DFT results

rev-vdW-DF2 run on a 3-atom Ti cluster on hydroxylated monoclinic HfO2(-111), with 2.3 terminal OH and 2.3 bridging OH per nm², lowest form found, including any reaction with the surface (remark: the same calculation in r2SCAN+rVV10 missed its lab check; it reacts with the surface, and a lower structure may well be missing) finished: E_form per atom (vs. bulk metal) = 0.79 eV, mean adsorption energy per atom relative to free atoms (positive = exothermic) = 4.59 eV
r2SCAN+rVV10 run on a 3-atom Al cluster on TiN(111), with a full layer of F in the places of the next N, lowest form found, unreacted with the surface (remark: this method missed its lab check; rests on an intact structure that is metastable against reacting with the surface; an idealized termination) finished: E_form per atom (vs. bulk metal) = 2.17 eV, mean adsorption energy per atom relative to free atoms (positive = exothermic) = 1.57 eV
DFT-PBEsol run on 3-atom Nb cluster on Si(100)-(2×1):H with one H on each dimer atom, putative ground state, reactive adsorption included (remark: the same calculation in r2SCAN+rVV10 missed its lab check; an atom lies within the surface; it reacts with the surface, and a lower structure may well be missing) finished: E_form per atom (vs. bulk metal) = 1.27 eV